Calculated properties

formula  space group  case  theory  result
wurtzite AlN  P63mc  C on N's site  DFT-r2SCAN  (+/0) thermodynamic transition level above the valence band edge 0.24 eV; (0/-) thermodynamic transition level above the valence band edge 1.22 eV
BiSrBa₃O₆  R3̄  (011̄2)-oriented surface, top layer a half-occupied layer of Ba₂Sr₂, then O  DFT-r2SCAN  Ba surface-atom displacement along the outward normal, referenced to the slab center -0.30 Å; Sr surface-atom displacement along the outward normal, referenced to the slab center 0.38 Å
InMg₂PN₄  Pmn2₁  Nᵢ  r²SCAN with HSE06 band edges  number of unpaired electrons (q = +2) 1; number of unpaired electrons (q = +1) 0.00; number of unpaired electrons (q = 0) 1; number of unpaired electrons (q = -1) 0.00
Ba3SrNb2O9  P63/m  (0001) surface, ending in half a plane of Sr over 3 O, from the bulk band edges  DFT-HSE06  valence band maximum below the vacuum level 4.3 eV